AuPdSb4Sn4 (No. 21), +2.4% uniaxial strain along [010] | PBE | uniaxial stress (+ tensile, − compressive) 1.387 GPa
Ga4GeTe7 (No. 164), -2% uniaxial strain along [1-100] | rev-vdW-DF2 | uniaxial stress (+ tensile, − compressive) -0.646 GPa
GeO6Si2 (No. 21), +2.4% uniaxial strain along [100], other dimensions held | PBEsol | uniaxial stress (+ tensile, − compressive) 4.507 GPa
Ge5N8Si (No. 166), -3.6% uniaxial strain along [1-100] | r2SCAN | uniaxial stress (+ tensile, − compressive) -18.41 GPa
ScCu2PS2 (I4/mmm), -2% uniaxial strain along [100] | PBEsol (remark: doubtful) | uniaxial stress (+ tensile, − compressive) -1.895 GPa
Cu3In2O6Sc (No. 12), -2.25% uniaxial strain along [100], other dimensions held | PBE | uniaxial stress (+ tensile, − compressive) -7.178 GPa
Co5Cu (No. 189), +1.2% uniaxial strain along [1-100] | PBEsol (remark: doubtful) | uniaxial stress (+ tensile, − compressive) 3.357 GPa
Ag5Zn8 (I-43m), +1.5% uniaxial strain along [111] | PBEsol | uniaxial stress (+ tensile, − compressive) 1.084 GPa
InCuO (Aem2), -1% uniaxial strain along [100] | PBEsol (remark: doubtful) | uniaxial stress (+ tensile, − compressive) -0.114 GPa
marcasite-type RuTe2 (Pnnm), +3.6% uniaxial strain along [100], other dimensions held | PBE | uniaxial stress (+ tensile, − compressive) 5.481 GPa
Cd4MgO5 (No. 8), +2% uniaxial strain along [010], other dimensions held | PBEsol | uniaxial stress (+ tensile, − compressive) 2.755 GPa
Hf2O8TaZr (No. 38), -4.5% uniaxial strain along [010], other dimensions held | PBEsol | uniaxial stress (+ tensile, − compressive) -17.82 GPa
fluorite CdF2, -4.5% uniaxial strain along [110], other dimensions held | PBEsol | uniaxial stress (+ tensile, − compressive) -7.660 GPa
Ge3N8Si3 (No. 146), +1.5% uniaxial strain along [0001], other dimensions held | PBEsol | uniaxial stress (+ tensile, − compressive) 6.772 GPa
Al3Co (No. 221), +1.5% uniaxial strain along [111] | PBEsol (remark: doubtful) | uniaxial stress (+ tensile, − compressive) 2.338 GPa
GaIn3PSb3 (No. 25), +3.6% uniaxial strain along [001] | r²SCAN+rVV10 | uniaxial stress (+ tensile, − compressive) 1.696 GPa